Si6GeCSn4 (Pmn21), 2 + 2 superlattice by PBEsol → average distance from C to its 4 nearest neighbors 2.064 Å